We ran r²SCAN on the Σ9 (111)/(-1-15)[1-10] asymmetric tilt grain boundary in bcc Mo and found that its shortest Mo-Mo contact is 2.47 angstrom.

When the MoP (22-45) twin boundary (WC type) is calculated with r²SCAN, the shortest Mo-Mo contact is 2.82 angstrom, the d_min(Mo-P) is 2.33 angstrom and the shortest P-P contact is 2.42 angstrom.